{"compound": "gaseous SnH⁻", "system": "triplet, anion of: tin monohydride", "method": "PBE0-D3(BJ)//ωB97X-D3(BJ)", "remark": "the singlet is spin-contaminated, so the true gap is probably about twice this", "triplet-to-singlet electronic energy change [eV]": 0.22}